Crystal	Symmetry	Case	Theory	E_vac − E_CBM [eV]
SrSc₂S₄ (101) surface	Pnma	S-terminated, with ScS, S and S beneath, from the bulk band edges	HSE06	4.49
Zn₂Si₂AsP₃ (11-1) surface	C2	ZnSiAsP-terminated, with ZnP beneath, from the bulk band edges	r2SCAN	3.97